TiNbN (#129), at the lattice parameters of ZrNbN by DFT (PBEsol) => N(E) within ~0.2 eV of E$_F$ 0.552 states/eV per atom, Voigt–Reuss–Hill shear modulus 61.43 GPa, Young's modulus (Voigt–Reuss–Hill average) 158.1 GPa, elastic modulus C$_{11}$ 183.7 GPa, elastic modulus C$_{12}$ 49.03 GPa, elastic modulus C$_{13}$ 108.8 GPa
NiFe$_2$Se$_4$ (#12), -2.25% biaxial strain parallel to (001), zero out-of-plane strain by DFT (PBEsol) => N(E) within ~0.2 eV of E$_F$ 0.715 states/eV per atom, spin polarization near E$_F$ 12.45 %, maximum local spin moment 0.609 Bohr magnetons, energy relative to the unstrained structure 13.06 meV/atom, average in-plane normal stress (+ tensile, − compressive) -6.484 GPa
Zr$_2$Cu$_3$AgSn$_4$ (#21) by hybrid DFT (HSE06) => N(E) within ~0.2 eV of E$_F$ 0.294 states/eV per atom
CoRhNiAg (#35), at the lattice parameters of RuRhNiAg by hybrid DFT (HSE06) => N(E) within ~0.2 eV of E$_F$ 0.437 states/eV per atom, spin polarization near E$_F$ -34.01 %, maximum local spin moment 2.099 Bohr magnetons
Hf$_3$ZrN$_4$ (#221) by DFT (r2SCAN) => N(E) within ~0.2 eV of E$_F$ 0.302 states/eV per atom
Sc3C2 (R-3m) by revTPSS => N(E) within ~0.2 eV of E$_F$ 0.347 states/eV per atom
Pt$_2$S$_3$ (#166), at 4.5 GPa by vdW-DF => N(E) within ~0.2 eV of E$_F$ 0.239 states/eV per atom
CuPtPd$_4$Au$_2$ (#139) by DFT (PBEsol) => N(E) within ~0.2 eV of E$_F$ 0.978 states/eV per atom
La$_3$Ru$_2$Ge$_3$ (#12), (010) in-plane biaxial strain of +2% by SOGGA => N(E) within ~0.2 eV of E$_F$ 0.501 states/eV per atom
RuCo$_2$Ni$_2$ (#12) by vdW-DF2 => N(E) within ~0.2 eV of E$_F$ 1.591 states/eV per atom, spin polarization near E$_F$ -26.15 %, maximum local spin moment 1.618 Bohr magnetons
VFe$_2$Al (#123) by DFT (r2SCAN) => N(E) within ~0.2 eV of E$_F$ 0.359 states/eV per atom, avg. Fermi velocity v$_F$ 2.078 10⁵ m/s
TaS$_2$ (#166), uniaxial ε_[11$\bar{2}$0] = -3%, ε$_⊥$ = 0 by rev-vdW-DF2 => N(E) within ~0.2 eV of E$_F$ 0.473 states/eV per atom, avg. Fermi velocity v$_F$ 5.464 10⁵ m/s, energy relative to the unstrained structure 10.10 meV/atom, σ (uniaxial, tension positive) -5.526 GPa
NbMo$_2$S$_4$Se$_2$ (#156) by rev-vdW-DF2 => N(E) within ~0.2 eV of E$_F$ 0.361 states/eV per atom
RuSb (#62), (010) in-plane biaxial strain of +2.4% by revTPSS => N(E) within ~0.2 eV of E$_F$ 0.817 states/eV per atom
GaBiO (#166) by DFT (LDA) => N(E) within ~0.2 eV of E$_F$ 0.314 states/eV per atom
CaTl$_2$Po$_4$ (#139) by DFT (r2SCAN) => N(E) within ~0.2 eV of E$_F$ 0.487 states/eV per atom
CdRhSi$_2$ (#129), at the lattice parameters of ZnRhSi$_2$ by DFT (PBEsol) => N(E) within ~0.2 eV of E$_F$ 0.272 states/eV per atom
WGe$_2$ (#139), (110) in-plane biaxial strain of +2.4% by HSE12s => N(E) within ~0.2 eV of E$_F$ 0.150 states/eV per atom, avg. Fermi velocity v$_F$ 5.138 10⁵ m/s, energy relative to the unstrained structure 25.56 meV/atom, average in-plane normal stress (+ tensile, − compressive) 10.77 GPa
RhCo$_3$Al$_4$ (#123) by BLYP => N(E) within ~0.2 eV of E$_F$ 0.499 states/eV per atom
LaZnGa$_2$Al$_4$ (#123) by vdW-DF-C09 (remark: doubtful) => N(E) within ~0.2 eV of E$_F$ 0.343 states/eV per atom
La$_4$RuNi$_3$ (#25) by hybrid DFT (HSE06) (remark: doubtful: it relaxed to a cell whose proportions differ from the given one's by over 8%) => N(E) within ~0.2 eV of E$_F$ 0.577 states/eV per atom
Nb$_3$V$_2$Te$_4$ (#8) by DFT (r2SCAN) => N(E) within ~0.2 eV of E$_F$ 0.794 states/eV per atom
A15 Mo$_3$Pt (#223), at 10 GPa by DFT (r2SCAN) => N(E) within ~0.2 eV of E$_F$ 0.969 states/eV per atom
MgRh$_4$CoGa$_2$ (#123), applied [001]–[110] shear of +3.6% by HISS => N(E) within ~0.2 eV of E$_F$ 0.240 states/eV per atom, spin polarization near E$_F$ -2.35 %, maximum local spin moment 2.536 Bohr magnetons
FeCo2Ge (P4/mmm), +1.6% biaxial strain in the (001) plane by WC => N(E) within ~0.2 eV of E$_F$ 0.661 states/eV per atom, avg. Fermi velocity v$_F$ 2.850 10⁵ m/s, spin polarization near E$_F$ -45.28 %, maximum local spin moment 2.744 Bohr magnetons
TaTiN (P4/nmm) by optB88-vdW => N(E) within ~0.2 eV of E$_F$ 0.911 states/eV per atom
Ba$_2$Pt$_3$HgSn$_4$ (#115) by HSEsol+SOC (remark: doubtful) => N(E) within ~0.2 eV of E$_F$ 0.349 states/eV per atom
La$_2$PdCuSi$_4$ (#38) by revTPSS => N(E) within ~0.2 eV of E$_F$ 0.307 states/eV per atom
CrRuFe$_2$ (#123) by revTPSS (remark: doubtful) => N(E) within ~0.2 eV of E$_F$ 1.032 states/eV per atom, avg. Fermi velocity v$_F$ 3.388 10⁵ m/s, spin polarization near E$_F$ -30.13 %, maximum local spin moment 1.860 Bohr magnetons
YNiCuZn (#160) by DFT (r2SCAN) => N(E) within ~0.2 eV of E$_F$ 0.540 states/eV per atom, avg. Fermi velocity v$_F$ 5.452 10⁵ m/s
RuCoCuAl (P4mm), +6.75% shear strain between [001] and [110] by PBEsol+SOC => N(E) within ~0.2 eV of E$_F$ 1.187 states/eV per atom, maximum local spin moment 1.015 Bohr magnetons, largest orbital moment magnitude on any atom 0.066 Bohr magnetons
BaLaTi$_2$O$_6$ (#123), at 10 GPa by DFT (PBEsol) => N(E) within ~0.2 eV of E$_F$ 0.243 states/eV per atom